Crystal & Space group & Case & Functional & Result \\
\hline
ilmenite-type ZnSnO3 & - & Ge_Zn defect, 1-in-8 replacement & HSE & a 5.319 Å; cell length c 14.28 Å; mean dopant–neighbour distance over the 6 closest atoms 2.278 Å; ΔV_atom/V_atom 2.147 % \\
rhombohedral Mg2Zn3Al & R-3m, No. 166 & - & r²SCAN & a 5.216 Å; cell length c 12.69 Å \\
trigonal CuCdZn2O4 & P3m1, No. 156 & - & r²SCAN & a 3.266 Å; cell length c 11.07 Å \\
monoclinic ordered Ga0.4Al0.6P & Cm, No. 8 & O_P defect (site 5 of 5), 1-in-15 replacement & r²SCAN & a 6.584 Å; unit-cell edge length b 3.801 Å; cell length c 16.02 Å; mean dopant–neighbour distance over the 4 closest atoms 2.200 Å; ΔV_atom/V_atom -2.576 % \\
cubic Fr3Bi & Fm-3m, No. 225 & - & r²SCAN & a 9.595 Å \\
pseudobrookite MgTi2O5 & - & Ag_Mg defect, 1-in-6 replacement & r²SCAN & a 3.731 Å; unit-cell edge length b 9.798 Å; cell length c 10.09 Å; mean dopant–neighbour distance over the 6 closest atoms 2.234 Å; ΔV_atom/V_atom 1.598 % \\
monoclinic Ba2ZnNAs & P2_1/m, No. 11 & Al_Zn defect, 1-in-8 replacement & r²SCAN & a 7.168 Å; unit-cell edge length b 4.178 Å; cell length c 9.238 Å; average nearest-neighbor distance at the doped site 1.797 Å; ΔV_atom/V_atom 0.244 % \\
InPbClI2 & - & sheet & GGA-PBEsol & a 4.504 Å; unit-cell edge length b 10.94 Å; thickness between the outermost atoms 5.928 Å \\
Be17Zr2 & R-3m & Na substituting for Zr, 1 in 4 & r²SCAN & a 7.535 Å; cell length c 11.01 Å; mean dopant–neighbour distance over the 19 closest atoms 2.809 Å; ΔV_atom/V_atom 0.981 % \\
RbLiHgF6 & P312 & - & r²SCAN & a 5.391 Å; cell length c 6.175 Å \\
orthorhombic Gd3AlO & C222, No. 21 & Co_Al defect, 1-in-6 replacement & GGA-PBEsol & a 6.676 Å; unit-cell edge length b 6.671 Å; cell length c 4.712 Å; mean dopant–neighbour distance over the 12 closest atoms 3.290 Å; ΔV_atom/V_atom -0.608 % \\
Pd5PbBi & P4/mmm & - & r²SCAN & a 4.054 Å; cell length c 7.913 Å; theoretical density 12.11 g/cc; mean nearest-neighbor separation 2.803 Å; mean Bi–neighbor distance (8 nearest neighbors) 2.778 Å \\
Hf4Se7Te & P3m1 & Cl substituting for Se (site 2 of 7), 4.76% Cl & r2SCAN+D3(BJ) & a 3.757 Å; cell length c 25.11 Å; mean dopant–neighbour distance over the 3 closest atoms 2.678 Å; ΔV_atom/V_atom -0.628 % \\
AmSb & R-3m & Ga substituting for Sb, 1 in 14 & GGA-PBEsol & a 4.396 Å; cell length c 10.73 Å; mean dopant–neighbour distance over the 6 closest atoms 3.111 Å; ΔV_atom/V_atom -0.448 % \\
triclinic CaGe2O5 & - & Ti_Ge defect (site 2 of 3), 1-in-12 replacement & HSE & a 5.446 Å; unit-cell edge length b 5.545 Å; cell length c 6.948 Å; mean dopant–neighbour distance over the 6 closest atoms 1.947 Å; ΔV_atom/V_atom 0.963 % \\
monoclinic ordered Zr0.5Ti0.5Se2 & P2/m, No. 10 & Ce_Zr defect, 1-in-4 replacement & r2SCAN+D3(BJ) & a 6.065 Å; unit-cell edge length b 3.721 Å; cell length c 6.470 Å; mean dopant–neighbour distance over the 6 closest atoms 2.796 Å; ΔV_atom/V_atom 2.692 % \\